HSE06 on r²SCAN geometries run on amorphous InGaZnO4, Zn atom (bonded to 4 O; 2.95 Å from the defect) at interstitial H (charge -1; as a hydroxyl; nearest metals Zn at 2.4 Å, Zn at 2.5 Å, In at 2.6 Å, Zn at 3.0 Å and Ga at 3.4 Å) (remark: such values missed their lab check; a learned potential made the glass; metals trap two of the electrons, and in HSE06 such forms are almost never as stable as charge +1) finished: quadrupole coupling C_Q of ⁶⁷Zn = 32.4 MHz